When a Ga atom (bonded to 4 O at 1.81 to 1.92 Å) (the highest in coupling of 6 such) in a-Ga-Zn-O (cation ratio Ga:Zn = 1:1) (defect-free, melt-quenched sample 3) is calculated with r2SCAN with semicore states (remark: such values missed their lab check; a learned potential made the glass), the quadrupole coupling C_Q of ⁷¹Ga is 23.9 MHz. When a Ga atom (bonded to 4 O; 3.73 Å from the defect) at interstitial H (charge -1; as H on metal; nearest metals Ga at 1.6 Å, Ga at 2.0 Å, Ga at 2.9 Å, Ga at 3.0 Å and In at 3.1 Å) in a-In-Ga-O (cation ratio In:Ga = 1:2) is calculated with HSE06 on r2SCAN geometries (remark: such values missed their lab check; a learned potential made the glass; usually not the lowest form at this charge), the quadrupole coupling C_Q of ⁷¹Ga is -17.9 MHz. We ran LAK on r2SCAN geometries on a Ga atom (bonded to 5 O; 3.93 Å from the defect) at an O vacancy (charge +2; the missing O was bonded to 2 Ga and 1 Zn; nearest metals Zn at 1.9 Å, Ga at 1.9 Å, Ga at 3.0 Å, Zn at 3.3 Å and Ga at 3.5 Å) in amorphous Ga-Zn oxide (Ga:Zn = 2:1) (remark: such values missed their lab check; a learned potential made the glass; the sign means little, as η is near 1) and found that its quadrupole coupling C_Q of ⁷¹Ga is -10.4 MHz. We ran HSE06 on r2SCAN geometries on a Ga atom (bonded to 4 O; 3.25 Å from the defect) at an O vacancy holding one H (charge -1; as H on metal; the missing O was bonded to 3 Ga; nearest metals Ga at 1.6 Å, Ga at 1.7 Å, Ga at 2.2 Å, Ga at 3.2 Å and Ga at 3.3 Å) in a-Ga-Zn-O (cation ratio Ga:Zn = 5:1) (remark: such values missed their lab check; a learned potential made the glass; metals trap two of the electrons; the sign means little, as η is near 1) and found that its quadrupole coupling C_Q of ⁷¹Ga is -19.5 MHz.